A 2D sheet of tetragonal FeSe (iron selenide) (space group P4/nmm) (layer count 2) was studied in rev-vdW-DF2 (remark: doubtful), where its mean distance to the nearest neighbour equals 2.300 Å, its height between the outermost atoms equals 8.314 Å and its mean spacing of the layers equals 5.499 Å.